Computed values

According to HSE06, Cd3S2Te (space group Cm) (Cm order) has a configurational energy (Imm2 ordering taken as zero) of 0.005 meV atom⁻¹.